We ran HSE06 hybrid DFT on the (100) surface plane of Sr₅N₂S₂ [C2/m] (11.3 Å thick layer) and found that its computed minimum direct band gap is 1.776 eV. We ran GGA-PBEsol on the (101̄1) surface plane of Ni₂AuSn₄ [R3̄m] (10.9 Å thick layer) and found that its computed bandgap is 0.0 eV. We ran r2SCAN meta-GGA on BeCdHg2Te4 [I-4] and found that its B0 is 44 GPa. When KTl [P63/mmc] is calculated with HSE06 hybrid DFT, the computed bandgap is 0.0 eV. We ran r2SCAN meta-GGA on Te on the Zr site (Te_Zr) in ZrSe₃ [P2₁/m] (on 1 of 8 sublattice sites) (remark: doubtful: it includes the strain energy of another functional's geometry) and found that its substitution energy is 5.7 eV. We ran HSE06 hybrid DFT on the (110) surface plane of IrRh₂Pt [P4/mmm] (9.6 Å thick layer) and found that its electron work function is 5.4 eV. When Hg on the Al site (Hg_Al) in Mg₃ZnAl₃ [P6₃/m] (on 1 of 12 sublattice sites) is calculated with TM (remark: doubtful: it includes the strain energy of another functional's geometry), the substitution energy is -0.1 eV. We ran GGA-PBEsol on I on the Se site (I_Se) (3-fold site) in Ga₅P₃Se₃ [Pm] (on 1 of 9 sublattice sites) (remark: doubtful) and found that its substitution energy is 1.4 eV. When neutral H at an interstitial site (Hᵢ) in Mg₅Zn [P4/mmm] (supercell of 54 atoms) is calculated with r2SCAN meta-GGA, the greatest distance moved by any host atom is 0.063 Å. When the (101̄0) surface plane of La₂Sc [R32] (3.6 Å thick layer) is calculated with PET-OMat-S (machine-learned potential), the E_surf is 0.9 J/m². When the (010) surface plane of HfTiMo₂N₄ [C2/m] (5.8 Å thick layer) is calculated with r2SCAN meta-GGA, the computed bandgap is 0.0 eV. When Y on the Ru site (Y_Ru) in B2 RuAl (on 1 of 16 sublattice sites) is calculated with r2SCAN meta-GGA, the lattice parameter along the a axis is 3.016 Å, the mean dopant-site bond length (CN = 8) is 2.811 Å and the atomic volume change ΔΩ/Ω0 is 3.458 %. We ran PBEsol+DMFT on Mn on the Al site (Mn_Al) in Ta₂AlC MAX phase (doped with 25% manganese) and found that its largest long-lived d-shell local moment in the paramagnetic state is 0.684 μB and its max. d-shell μ_inst is 2.109 μB. We ran GGA-PBEsol on the (010) surface of NaHgSe [C2/m] (8.0 Å film) and found that its E_surf is 0.2 J/m². We ran r2SCAN+SOC on the (110) surface plane of La₂PdGa [P4/mmm] (12.9 Å thick layer) and found that its mean density of states in a window of roughly ±0.2 eV centred on EF is 0.728 states/eV per atom. When the (112̄0) surface plane of BaSrPt₂Ga₂ [P3̄m1] (6.5 Å thick layer) is calculated with HSE06 hybrid DFT, the computed bandgap is 0.0 eV.